DFT results

## YCo<sub>5</sub>(10-10) (P6/mmm)/NiSi(111) (Pnma)
r2SCAN+rVV10 results
interfacial work of separation: 4.31 J/m²
minimum atom–atom distance between film and substrate: 2.27 Å
contact potential difference: -0.0330 eV

## I-42d CuInS2(110) on P21/c LaTaO4(100)
r2SCAN+rVV10 results
interfacial work of separation: 0.906 J/m²
minimum atom–atom distance between film and substrate: 2.06 Å
dipole potential step across the interface: 1.62 eV

## TaS<sub>3</sub>(10-1) (P2<sub>1</sub>/m)/TiN(100) (Fm-3m)
r2SCAN+rVV10 results
interfacial work of separation: 0.805 J/m²
minimum atom–atom distance between film and substrate: 2.48 Å
contact potential difference: 2.06 eV

## Pnma SrHfO3(010) on Ibam Ba2ZnAs2(110)
r2SCAN+rVV10 results
interfacial work of separation: 0.821 J/m²
minimum atom–atom distance between film and substrate: 2.66 Å
dipole potential step across the interface: 0.571 eV